rhombohedral Sb in R3̄m, no. 166, neutral interstitial C, supercell of 32 atoms by DFT (PBEsol) -> maximum host-atom displacement Δr_max 0.728 Å